Calculations on SnGe [R-3m] (+3% biaxial strain in the (0001) plane) with revTPSS yield a density of states within about 0.2 eV of the Fermi level of 0.191 states/eV per atom, a mean Fermi velocity of 4.843 10⁵ m/s, an energy relative to the unstrained cell of 13.84 meV/atom and a mean in-plane stress, positive in tension of 2.379 GPa.